Simulation summary

Y₃W₂SbO₁₂ (Pc); DFT-r2SCAN; formation energy from the elements: -2.9 eV/atom
ordered Hf₀.₅Ti₀.₅N (P6₃/mmc); DFT-r2SCAN; formation energy from the elements: -1.9 eV/atom